Computed values

Be2IBr3 (Cm)
functional: r²SCAN+D3(BJ)
average electron effective mass: 0.56 m_0

ordered SnSe$_{0.5}$S$_{1.5}$ (C2, no. 5)
functional: r2SCAN
average electron effective mass: 0.35 m_0

ordered In$_{0.25}$Ga$_{0.5}$Al$_{0.25}$As$_{0.5}$P$_{0.5}$ (Pm, no. 6), (1,1) superlattice
functional: PBEsol+D3(BJ)
average electron effective mass: 0.09 m_0

ordered Al$_{0.5}$Ga$_{0.5}$P (P-4m2, no. 115), (4,4) superlattice
functional: PBE+D3
average electron effective mass: 0.37 m_0

CuAgAl$_{2}$Se$_{4}$ (Pc, no. 7), (2,2) superlattice
functional: LDA
average electron effective mass: 0.10 m_0

Cs2TlInCl6 (Fm-3m), 1 + 1 superlattice
functional: PBE
average electron effective mass: 0.40 m_0

CuTaO$_{3}$ (R-3c, no. 167)
functional: PBEsol
average electron effective mass: 0.57 m_0

MgSn$_{2}$I$_{3}$Br$_{3}$ (P-31m, no. 162), (2,2) superlattice
functional: LDA
average electron effective mass: 0.29 m_0